DFT results

gas-phase dissociation TaO(OMe)2 → TaO(OMe) + OCH3; CCSD(T)//ωB97X-D3(BJ) (remark: not checked against measurements); bond dissociation energy at 0 K: 4.96 eV
gas-phase dissociation SbMe2(SMe) → SbMe2 + SMe; CCSD(T)//ωB97X-D3(BJ) (remark: not checked against measurements); bond dissociation energy at 0 K: 2.54 eV
the gas-phase dissociation PH2Br → PH2 + Br; PBE0-D3(BJ)//ωB97X-D3(BJ) (remark: not checked against measurements); bond dissociation energy at 0 K: 2.74 eV
the gas-phase dissociation ZrCl2(NMe2)2 → ZrCl(NMe2)2 + Cl; ωB97M-V//ωB97X-D3(BJ) (remark: not checked against measurements); bond dissociation energy at 0 K: 5.24 eV
gas-phase dissociation SnMeBr → SnBr + CH3; CCSD(T)//ωB97X-D3(BJ) (remark: not checked against measurements); bond dissociation energy at 0 K: 2.34 eV
the gas-phase dissociation La(SiH3)Cl2 → La(SiH3)Cl + Cl; CCSD(T)//ωB97X-D3(BJ) (remark: not checked against measurements); bond dissociation energy at 0 K: 5.28 eV
reaction MoCl2(CO)3(g) → MoCl2(CO)2(g) + CO(g); B2GP-PLYP-D3(BJ)//ωB97X-D3(BJ) (remark: not checked against measurements; a ground state's spin is unsure); bond dissociation energy at 0 K: 1.10 eV
gas-phase dissociation GaH3(NMe3) → GaH3 + NMe3; ωB97M-V//ωB97X-D3(BJ) (remark: not checked against measurements); bond dissociation energy at 0 K: 1.06 eV
gas-phase dissociation SnMe(NH2)2 → SnMe(NH2) + NH2; B2GP-PLYP-D3(BJ)//ωB97X-D3(BJ) (remark: not checked against measurements); bond dissociation energy at 0 K: 1.54 eV
reaction FeH(CO)2(g) → FeH(CO)(g) + CO(g); ωB97M-V//ωB97X-D3(BJ) (remark: not checked against measurements; a ground state's spin is unsure); bond dissociation energy at 0 K: 0.66 eV
the gas-phase dissociation SF4Br → SF3Br + F; ωB97M-V//ωB97X-D3(BJ) (remark: not checked against measurements; a species has a lower, rearranged form; the neutral has a lower form); bond dissociation energy at 0 K: 1.44 eV
the gas-phase dissociation WOF → WO + F; CCSD(T)//ωB97X-D3(BJ) (remark: not checked against measurements; a ground state's spin is unsure); bond dissociation energy at 0 K: 5.73 eV
gas-phase dissociation 1,3-C4F6 → CF2CFCFCF + F, parent molecule: hexafluoro-1,3-butadiene; PBE0-D3(BJ)//ωB97X-D3(BJ) (remark: not checked against measurements); bond dissociation energy at 0 K: 5.40 eV
gas-phase dissociation BMe2(SMe) → BMe2 + SMe; PBE0-D3(BJ)//ωB97X-D3(BJ) (remark: not checked against measurements); bond dissociation energy at 0 K: 4.46 eV
reaction B(SH)2(g) → B(SH)(g) + SH(g); ωB97M-V//ωB97X-D3(BJ) (remark: not checked against measurements); bond dissociation energy at 0 K: 3.35 eV
the gas-phase dissociation LaI2 → LaI + I; r²SCAN-D4//ωB97X-D3(BJ) (remark: not checked against measurements; includes a large, rough spin-orbit shift; a ground state's spin is unsure); bond dissociation energy at 0 K: 3.78 eV
gas-phase dissociation Hthd → (CH3)3CC(O)CHC(OH)C(CH2)(CH3)2 + H, parent molecule: 2,2,6,6-tetramethyl-3,5-heptanedione (enol); ωB97M-V//ωB97X-D3(BJ) (remark: not checked against measurements); bond dissociation energy at 0 K: 4.35 eV
gas-phase dissociation GeH3(SMe) → GeH2(SMe) + H; CCSD(T)//ωB97X-D3(BJ) (remark: not checked against measurements); bond dissociation energy at 0 K: 3.46 eV
reaction BiF5(g) → BiF4(g) + F(g); PBE0-D3(BJ)//ωB97X-D3(BJ) (remark: not checked against measurements); bond dissociation energy at 0 K: 2.32 eV
gas-phase dissociation AlMe(NHMe) → Al(NHMe) + CH3; B2GP-PLYP-D3(BJ)//ωB97X-D3(BJ) (remark: not checked against measurements); bond dissociation energy at 0 K: 1.67 eV
gas-phase dissociation EtCHO → CH2CH2CHO + H, parent molecule: propanal; B2GP-PLYP-D3(BJ)//ωB97X-D3(BJ) (remark: not checked against measurements); bond dissociation energy at 0 K: 4.22 eV
reaction Mo(CO)(PH3)(g) → Mo(PH3)(g) + CO(g); ωB97M-V//ωB97X-D3(BJ) (remark: not checked against measurements; a ground state's spin is unsure; a species has a lower, rearranged form; the neutral has a lower form); bond dissociation energy at 0 K: 1.18 eV
reaction PdOBr(g) → PdBr(g) + O(g); B2GP-PLYP-D3(BJ)//ωB97X-D3(BJ) (remark: not checked against measurements); bond dissociation energy at 0 K: 2.30 eV
the gas-phase dissociation GaMe(NH2) → GaMe + NH2; ωB97M-V//ωB97X-D3(BJ) (remark: not checked against measurements); bond dissociation energy at 0 K: 2.05 eV